Simulation summary

GGA-PBEsol gives Sn2SSe in P3m1 a volume of 26 Å³/atom.